[transition-state theory on HSE06-D3(BJ)//r²SCAN+rVV10] a-SiO₂ with 4.1 OH/nm², etch step (*O)2SiF2 + HF(g) → (*O)SiF3 + *OH (HF breaking the Si-O back bond, with a neighbouring group of the surface as the proton's relay), one Si at the site coordinated before the step to F at 1.58 and 1.58 Å and O at 1.59 and 1.61 Å, 1.45 nm² simulation cell (remark: r2SCAN+rVV10 missed its lab check on barriers; one patch of a glass that a learned potential made; one site of one small amorphous model; the surface is metastable, as it has a lower form): lg(r/s⁻¹) per free surface site at 25 °C, starting from the gas at a pressure of 1 Torr = -29.7, lg(r/s⁻¹) per free surface site at 250 °C, starting from the gas at a pressure of 1 Torr = -16.0, lg(r/s⁻¹) per free surface site at 600 °C, starting from the gas at a pressure of 1 Torr = -8.6, log10 of the rate constant (s⁻¹) from the adsorbed state at 25 °C = -28.4, log10 of the rate constant (s⁻¹) from the adsorbed state at 250 °C = -10.9, log10 of the rate constant (s⁻¹) from the adsorbed state at 600 °C = -1.6
[transition-state theory on rev-vdW-DF2//r²SCAN+rVV10] Si(100)(2×1)-F, one F atop each dimer atom, etch step F2(g) → F (on a further Si) + F (on its neighbour Si and a further Si), with the surface's Si-Si parted (the first reaction of F2 near the Ge-Si back bond of (*Si)2GeF2; once the site has reacted with 1 F2; Ge in place of the reacting Si atom), 1.18 nm² surface cell (remark: r2SCAN+rVV10 missed its lab check on barriers; another bond may react more easily; the saddle may be that of another motion): lg(r/s⁻¹) per free surface site at 25 °C, starting from the gas at a pressure of 1 Torr = 3.8, lg(r/s⁻¹) per free surface site at 250 °C, starting from the gas at a pressure of 1 Torr = 3.7, lg(r/s⁻¹) per free surface site at 600 °C, starting from the gas at a pressure of 1 Torr = 3.8
[transition-state theory on rev-vdW-DF2//r²SCAN+rVV10] bare Si(001)-2×1 slab with Ge substituted for all Si in the three topmost layers, reaction SiH2Cl2(g) → SiHCl2* + H* (dissociative adsorption) at the two atoms of one dimer (bare Ge and bare Ge), 2.36 nm² surface cell (remark: r2SCAN+rVV10 missed its lab check on barriers): log rate (base 10, s⁻¹ per free site) with the gas at 1 Torr as the initial state, at 400 °C = -1.6, log rate (base 10, s⁻¹ per free site) with the gas at 1 Torr as the initial state, at 600 °C = -0.9, log rate (base 10, s⁻¹ per free site) with the gas at 1 Torr as the initial state, at 800 °C = -0.4, log rate (base 10, s⁻¹ per free site) with the gas at 1 Torr as the initial state, at 1000 °C = -0.1, log10 of the rate constant in s⁻¹ from the adsorbed state at 400 °C = 7.0, log10 of the rate constant in s⁻¹ from the adsorbed state at 600 °C = 8.1